First-principles data

According to PBEsol on HSE06 geometries, a regular Si-Si bond with added NH (charge 0; 1.4 Å into the Si from the interface; nearest its centre are N at 0.1 Å, H at 1.1 Å and Si at 1.7 Å) in a stack of model structure 2 for the SiO2-on-Si(001) system (remark: atoms' shifts narrowly missed their lab check; one small model of the interface) has an initial-state contribution to the defect-induced Si 2p binding-energy shift ΔEB, averaged over 2 atoms at a distance of 1.7 Å from the defect center of -0.06 eV, a defect-induced O 1s core-level binding-energy shift without final-state effects, for an individual atom 2.6 Å from the defect centre of -0.07 eV, a defect-induced O 1s core-level binding-energy shift without final-state effects, for an individual atom 2.7 Å from the defect centre of -0.09 eV, a defect-induced O 1s core-level binding-energy shift without final-state effects, for an individual atom 2.8 Å from the defect centre of -0.08 eV, a defect-induced O 1s core-level binding-energy shift without final-state effects, for an individual atom 2.9 Å from the defect centre of 0.23 eV and an initial-state ΔBE(Si 2p) due to the defect (single atom, lower ΔBE of 2 site types 3.1 Å from defect center) of -0.12 eV.